First-principles data

When a defect pair of Zn incorporated on the Ga sublattice and an As-on-Ga antisite defect (ZnGa–AsGa) in ZB gallium arsenide (charge +1, atom: As with 4 As at 2.47 to 2.49 Å, part of the defect) is calculated with HSE06 ΔSCF on r2SCAN geometries (remark: such values missed their lab check; one k-point can split like atoms by about 0.3 eV), the As 3d XPS chemical shift relative to the defect-free host is 2.22 eV.

We ran r2SCAN ΔSCF on HSE06 geometries on an As atom (bonded to 1 Ga at 2.45 Å, 1 Al at 2.58 Å and 1 In at 2.67 Å; 1.7 Å from the defect's centre; 0.8 Å into the In0.5Ga0.5As from the interface) at an As dangling bond (backed by one Al, one Ga and one In) with added F (charge -2; 0.1 Å into the In0.5Ga0.5As from the interface) in a stack of Al₂O₃/As-terminated In₀.₅Ga₀.₅As(001) (remark: atoms' shifts narrowly missed their lab check; one small model of the interface; the alloy is an ordered stand-in; the passivant doesn't stay bonded at the defect; the defect has rebonded away from its first site) and found that its As 3d core-level shift relative to the same atom in the defect-free structure is -1.64 eV.

We ran HSE06 ΔSCF on r2SCAN geometries on As on Si's site next to interstitial F in 4H-SiC [P63mc] (4H polytype, charge 0, on the Si site with 4 C at 1.88 to 1.89 Å, atom: As with 4 C at 1.93 to 1.95 Å, part of the defect) (remark: such values missed their lab check) and found that its As 3d XPS chemical shift vs. As on the Si site (q = +1) is -0.42 eV.

When a defect pair of an interstitial H atom and Be incorporated on the Ga sublattice (Hᵢ–Be_Ga) in CuAu-I ordered In₀.₅Ga₀.₅As [P-4m2, No. 115] (In and Ga in alternate (001) planes (the real alloy is mostly random), charge 0, atom: As with 1 Be at 2.22 Å, 1 Ga at 2.46 Å and 2 In at 2.62 Å, 2.2 Å from the defect) is calculated with r2SCAN ΔSCF (remark: such values missed their lab check; one k-point can split like atoms by about 0.3 eV), the As 3d XPS chemical shift relative to the defect-free host is -0.13 eV, the initial-state component of the arsenic 3d XPS chemical shift, referenced to the defect-free host is -0.21 eV and the final-state relaxation contribution to the As 3d BE shift from the perfect-lattice value is 0.08 eV.

When an As atom (bonded to 1 Al at 2.43 Å and 3 Ga at 2.45 to 2.48 Å; 4.1 Å from the defect's centre; 4.9 Å into the Al0.25Ga0.75As from the interface) at Ga on As's site (charge -1; spin moment 1 μB; 4.9 Å into the Al0.25Ga0.75As from the interface) in a stack of fully strained Al₀.₂₅Ga₀.₇₅As epilayer on GaAs(001) is calculated with PBEsol ΔSCF on HSE06 geometries (remark: atoms' shifts narrowly missed their lab check; one small model of the interface; the alloy is an ordered stand-in; the mean of any spin-split line; not converged with the cell's size), the As 3d core-level shift relative to the same atom in the defect-free structure is -0.31 eV.

We ran r2SCAN ΔSCF on a defect pair of a vacant Al site and Te incorporated on the As sublattice (VAl–TeAs) in zincblende aluminum arsenide (charge -2, atom: As with 3 Al at 2.40 to 2.41 Å, 2.3 Å from the defect) (remark: such values missed their lab check; one k-point can split like atoms by about 0.3 eV) and found that its As 3d XPS chemical shift relative to the defect-free host is -1.48 eV, its initial-state component of the arsenic 3d XPS chemical shift, referenced to the defect-free host is -1.44 eV and its final-state relaxation contribution to the As 3d BE shift from the perfect-lattice value is -0.04 eV.

We ran PBEsol ΔSCF on HSE06 geometries on an As atom (bonded to 1 As at 2.52 Å and 2 Ga at 2.52 to 2.55 Å; 1.5 Å from the defect's centre; 0.8 Å into the GaAs from the interface) at an As dangling bond (backed by two Ga) with added Cl (charge 0; 0.5 Å into the GaAs from the interface) in a stack of Al₂O₃/As-terminated GaAs(001) (remark: atoms' shifts narrowly missed their lab check; one small model of the interface; the passivant doesn't stay bonded at the defect; the defect has rebonded away from its first site) and found that its As 3d core-level shift relative to the same atom in the defect-free structure is -0.01 eV, its As 3d binding-energy shift excluding final-state screening, vs. the same atom with no defect is 0.21 eV and its As 3d ΔBE, final-state part (with defect minus without, same atom) is -0.22 eV.